We ran DFT (r2SCAN) on monoclinic ordered Ta0.5Nb0.5WSO3 (Cm, monoclinic) and found that its mean distance from O to its 3 nearest neighbours is 2.073 Å and its mean distance from S to its 3 nearest neighbours is 2.385 Å.